Crystal  Symmetry  Method  Density [g/cm³]  Energy above competing phases [meV/atom]  Cohesive energy [eV/atom]
KNa7Ba4Mg4(PO4)8  P1  r²SCAN  3.84  20  5.31